[DFT-HSE06] regular Si-Si bond with added 2 H near the interface of SiO2 on relaxed Si0.5Ge0.5(001), 0.7 Å from interface 2 on the Si0.5Ge0.5 side (remark: one site in one model; one charge is only metastable; this method missed its lab check): thermodynamic charge-state transition energy (+1/0) from the valence band top of Si0.5Ge0.5 = -2.32 eV